r²SCAN predicts that an O atom (bonded to 2 In and 1 Zn; 3.75 Å from the defect) at interstitial H (charge -1; as a hydroxyl; nearest metals In at 2.6 Å, In at 2.7 Å, Ga at 2.8 Å, In at 2.8 Å and In at 3.0 Å) in amorphous InGaZnO4 (cooled at 270 K/ps) (remark: such values missed their lab check; a learned potential made the glass; metals trap two of the electrons, and in HSE06 such forms are almost never as stable as charge +1; includes a lasting rearrangement of the glass) has a nuclear quadrupole coupling constant C_Q of ¹⁷O of 4.54 MHz and a η (EFG) of 0.58.

r²SCAN gives an O atom (bonded to 1 In and 3 Ga; 3.99 Å from the defect) at an O vacancy holding one H (charge +1; as H on metal; the missing O was bonded to 3 Ga; nearest metals Ga at 1.8 Å, Ga at 2.0 Å, Ga at 2.1 Å, Ga at 2.8 Å and Ga at 3.4 Å) in amorphous 1:4:1 indium-gallium-zinc oxide (remark: such values missed their lab check; a learned potential made the glass) a nuclear quadrupole coupling constant C_Q of ¹⁷O of 2.74 MHz and a η (EFG) of 0.72.

r²SCAN gives an O atom (bonded to 1 In, 1 Ga and 1 Zn; 3.30 Å from the defect) at interstitial H (charge -1; as a hydroxyl; nearest metals Ga at 2.4 Å, In at 2.7 Å, In at 2.9 Å, Zn at 2.9 Å and In at 3.1 Å) in amorphous 2:1:1 indium-gallium-zinc oxide (remark: such values missed their lab check; a learned potential made the glass; the structure isn't a minimum in HSE06; it may ionize in a larger cell; metals trap two of the electrons, and in HSE06 such forms are almost never as stable as charge +1; includes a lasting rearrangement of the glass) a nuclear quadrupole coupling constant C_Q of ¹⁷O of 3.03 MHz and a η (EFG) of 0.82.

r2SCAN with semicore states predicts that an O atom (bonded to 2 Ga and 2 Zn at 1.83 to 2.24 Å) in amorphous 2:1:2 indium-gallium-zinc oxide (defect-free, melt-quenched sample 3) (remark: such values missed their lab check; a learned potential made the glass) has a nuclear quadrupole coupling constant C_Q of ¹⁷O of 4.72 MHz.